Calculated properties

HfWTiN3 (Imm2) was studied in DFT-LDA, where its N(E) within ~0.2 eV of EF equals 0.385 states/eV per atom.

Within DFT (PBEsol), Ru3Zr2N5 (R-3m) is found to have a N(E) within ~0.2 eV of EF of 0.381 states/eV per atom.